Simulation summary

LDA (VWN) predicts that TaAl$_{2}$ (P6$_{2}$22) has a density of states within about 0.2 eV of the Fermi energy of 0.701 states/eV per atom.
DFT-r2SCAN predicts that Y2GaP3 (P-6m2) has an average volume per atom of 21 Å³/atom.